{"formula": "FeRu", "sg": "Pm-3m", "case": "(110) surface plane, film 10.5 angstroms in thickness", "xc": "DFT (PBEsol)", "work function φ [eV]": 4.95}
{"formula": "BiSbSeTe2", "sg": "C2/m", "case": "two-dimensional structure, 3-layer stack", "xc": "PBE+D3(BJ)", "remark": "doubtful", "orientationally averaged effective hole mass (harmonic average) [m0]": 1.595}
{"formula": "GaAl4InN6", "sg": "Cm", "xc": "PET-MAD-S 1.6 (machine-learned potential)", "B0 [GPa]": 190}
{"formula": "InAlTl2Se4", "sg": "I-42m", "case": "(100) surface plane, film 8.0 angstroms in thickness", "xc": "r2SCAN meta-GGA", "surface formation energy [J/m2]": 0.19}
{"formula": "Si3C", "sg": "Imm2", "xc": "DFT-LDA", "average DOS within approximately ±0.4 eV of the Fermi level [states/eV per atom]": 0.154}
{"formula": "Al2Ga4PN5", "sg": "C2", "xc": "DFT (PBEsol)", "remark": "doubtful", "orientationally averaged effective hole mass (harmonic average) [m0]": 0.390}
{"formula": "Ti2CN", "sg": "R-3m", "xc": "DFT (PBEsol)", "average DOS within approximately ±0.4 eV of the Fermi level [states/eV per atom]": 0.311}
{"formula": "PdSeS", "sg": "P2_1/c", "case": "(001) surface plane, film 5.6 angstroms in thickness", "xc": "DFT (PBEsol)", "surface formation energy [J/m2]": 0.66}